According to HSEsol, WPt3Zn2 in P4/mmm has a bulk modulus K of 231 GPa. At the PBEsol level, HfNbMo2C4 in Cmmm shows a bulk modulus K of 319 GPa. According to HSE06, HfNb2Au in P4/mmm has a bulk modulus K of 161 GPa. At the MACE-MPA-0 (machine-learned potential) level, TaNi4 in I4/m shows a bulk modulus K of 199 GPa. At the PBEsol level, MgPt2Si2 in C2/m shows a bulk modulus K of 147 GPa. At the rVV10 level, ordered Zr0.5Hf0.5SeTe in P2/m shows a bulk modulus K of 31 GPa. According to HSE06, W2RuNi in P4/mmm has a bulk modulus K of 315 GPa. According to rVV10, Ca3Tl3Se2SCl3 in Cm has a bulk modulus K of 27 GPa.